Calculated properties

Q: What does time-dependent LDA give for OsIrBeB2 (osmium iridium beryllium boride) (P4/nmm)?
A: The main peak position of the TDDFT energy-loss function is 27.5 eV.

Task: estimate the time-dependent LDA result for HfCrB4 (Cmmm).
Answer: main peak position of the TDDFT energy-loss function 23.9 eV